Calculated properties

According to r²SCAN+rVV10, GeH$_4$ adsorbed on fluorinated bixbyite In$_2$O$_3$(111) with 3.4 bridging F per nm² (coverage 0.56 per nm², intact) (remark: at best metastable, as a reacted form is lower in r2SCAN+rVV10) has a deformation energy of the surface of 0.01 eV, a deformation energy of the adsorbate of 0.00 eV, an interaction energy of the deformed adsorbate and surface of -0.52 eV, a nonlocal dispersion term of the adsorption energy of -0.22 eV, a zero-point energy change on adsorption of 0.03 eV and a highest harmonic wavenumber of the adsorbate of 2199 cm-1.